[BEEF-vdW] YHf₂Rh₃ [P4/mmm, #123]: softest optical mode frequency at q = 0 (negative if unstable) = 53.05 cm^-1
[HISS+SOC] Y₃AsTe₂ [P3̄m1, #164]: softest optical mode frequency at q = 0 (negative if unstable) = 84.15 cm^-1
[PBEsol] Ti₂W₃ [R3̄m, #166], +2% biaxial strain in the (0001) plane: softest optical mode frequency at q = 0 (negative if unstable) = 141.7 cm^-1
[MACE-MPA-0 (machine-learned potential)] ZrBiSe [Immm, #71]: softest optical mode frequency at q = 0 (negative if unstable) = -25.23 cm^-1
[SevenNet-0 (machine-learned potential)] Mg2Zn3S4Te [R3m], -0.75% biaxial strain in the (0001) plane: softest optical mode frequency at q = 0 (negative if unstable) = 26.95 cm^-1
[PBEsol] Al₅P₄Sb [I4̄, #82]: softest optical mode frequency at q = 0 (negative if unstable) = 111.7 cm^-1, relative permittivity εr (electronic contribution, averaged over directions) = 9.274, average lattice thermal conductivity at 300 K = 24.88 W/mK, κL perpendicular to c at 300 K = 25.43 W/mK, c-axis lattice thermal conductivity at 300 K = 23.77 W/mK, mean phonon thermal conductivity κph at 300 K, excluding phonon-isotope scattering = 25.08 W/mK
[PBEsol] InAl₄SbAs₄ [R3m, #160], -1% biaxial strain in the (11-20) plane: softest optical mode frequency at q = 0 (negative if unstable) = 35.73 cm^-1
[PBEsol] MnPbAl₂ [I4/mmm, #139], on the lattice of MnGaAl2: softest optical mode frequency at q = 0 (negative if unstable) = 117.7 cm^-1
[PBEsol] BeCd₃Te₄ [Amm2, #38]: softest optical mode frequency at q = 0 (negative if unstable) = 24.22 cm^-1
[PBEsol] Ni4InSb [C2/m], on the lattice of Ni4AgSb: softest optical mode frequency at q = 0 (negative if unstable) = 52.40 cm^-1
[HSE06] VIr₃ [Pm3̄m, #221], -1.5% uniaxial strain along [001]: softest optical mode frequency at q = 0 (negative if unstable) = 116.1 cm^-1
[r²SCAN] Hf2PbC [P63/mmc], -1.5% biaxial strain in the (0001) plane: softest optical mode frequency at q = 0 (negative if unstable) = 43.74 cm^-1
[vdW-DF-cx] KCuH2 [C2/m]: softest optical mode frequency at q = 0 (negative if unstable) = 69.33 cm^-1
[PBEsol] SbSeO [I4/mmm] (remark: doubtful: two programs disagree under PBEsol): softest optical mode frequency at q = 0 (negative if unstable) = -47.30 cm^-1
[PBEsol] K₂CaZn₂Te₄ [C2/m, #12]: softest optical mode frequency at q = 0 (negative if unstable) = 44.03 cm^-1
[PBEsol] TaIr₅ [Cmmm, #65]: softest optical mode frequency at q = 0 (negative if unstable) = 121.1 cm^-1
[LDA] CaSnF₆ [P312, #149], at 16 GPa: softest optical mode frequency at q = 0 (negative if unstable) = -50.17 cm^-1, relative permittivity εr (electronic contribution, averaged over directions) = 2.446, directionally averaged long-wavelength refractive index = 1.564, signed birefringence (nε − nω) = 0.023
[PET-MAD-S 1.6 (machine-learned potential)] SrTiPt₂In [I4̄m2, #119]: softest optical mode frequency at q = 0 (negative if unstable) = 79.80 cm^-1
[r²SCAN] Ta₂NbNi [P4/mmm, #123]: softest optical mode frequency at q = 0 (negative if unstable) = 92.07 cm^-1
[PET-MAD-S 1.6 (machine-learned potential)] CuInAl₃GaO₈ [R3m, #160], -0.5% biaxial strain in the (0001) plane: softest optical mode frequency at q = 0 (negative if unstable) = 69.10 cm^-1
[PET-OMAD-S (machine-learned potential)] InAl₄N₃As₂ [I4̄m2, #119]: softest optical mode frequency at q = 0 (negative if unstable) = 96.67 cm^-1
[r²SCAN] Li₂Tl₂STe₃ [C2, #5], -1% biaxial strain in the (001) plane: softest optical mode frequency at q = 0 (negative if unstable) = 38.84 cm^-1
[HSE06+D3] LaPtI [P3̄m1, #164], +1.5% biaxial strain in the (0001) plane: softest optical mode frequency at q = 0 (negative if unstable) = 40.76 cm^-1
[EAM (force field)] Au₂CuAl₃ [P3̄m1, #164]: softest optical mode frequency at q = 0 (negative if unstable) = 47.18 cm^-1
[PBEsol] In₂Au₃As₅ [R3m, #160], on the lattice of In2Au3Sb5: softest optical mode frequency at q = 0 (negative if unstable) = 16.36 cm^-1
[PBEsol] Ti₄HfC₄ [I4/m, #87]: softest optical mode frequency at q = 0 (negative if unstable) = 147.3 cm^-1
[HSE06] Cu2As [Fm-3m], on the lattice of Rh2As: softest optical mode frequency at q = 0 (negative if unstable) = 134.7 cm^-1
[HSE06] Th3P4-type zirconium(IV) nitride, -0.5% biaxial strain in the (110) plane: softest optical mode frequency at q = 0 (negative if unstable) = 133.9 cm^-1
[LDA] cinnabar-phase cadmium telluride, +1% uniaxial strain along [1-100], other dimensions held: softest optical mode frequency at q = 0 (negative if unstable) = -30.62 cm^-1
[PBEsol] Ag6TeSe6 [R-3m]: softest optical mode frequency at q = 0 (negative if unstable) = 11.19 cm^-1
[PBEsol] GaAl₂N₃ [P3m1, #156], +1% biaxial strain in the (0001) plane: softest optical mode frequency at q = 0 (negative if unstable) = 146.6 cm^-1, average lattice thermal conductivity at 300 K = 117.1 W/mK, κL perpendicular to c at 300 K = 140.5 W/mK, c-axis lattice thermal conductivity at 300 K = 70.21 W/mK, mean phonon thermal conductivity κph at 300 K, excluding phonon-isotope scattering = 123.2 W/mK
[PBEsol] ScHfZnIn [P4mm]: softest optical mode frequency at q = 0 (negative if unstable) = 98.87 cm^-1, basal-plane resistivity due to electron-phonon scattering at 300 K = 43.38 μΩ cm, phonon resistivity ρph parallel to c at T = 300 K = 72.37 μΩ cm, EPC constant λ = 0.274, electron mean free path λ (300 K) = 4.817 nm